HSE06 gives Ga5P2As2Sb (space group R3m) a calculated min. direct gap of 0.500 eV and an orientationally averaged effective hole mass (harmonic average) of 0.192 m_e.

HSE06 gives tetragonal PdPt₄MgSb (space group P4/mmm) a ΔEf of -0.65 eV atom⁻¹.